Calculated properties

α-silicon nitride (P31c), iridium substituting for silicon, Wyckoff position 6c, coordinated by 4 N at an average distance of 1.74 Å | DD-RSH-CAM | distance from the Ir atom to its nearest neighbour, N (charge -1) 1.87 Å | displacement of the Ir atom from the lattice site (charge -1) 0.41 Å | distance from the Ir atom to its nearest neighbour, N (charge -2) 2.00 Å | displacement of the Ir atom from the lattice site (charge -2) 0.45 Å | distance from the Ir atom to its nearest neighbour, N (charge -3) 2.00 Å | displacement of the Ir atom from the lattice site (charge -3) 0.60 Å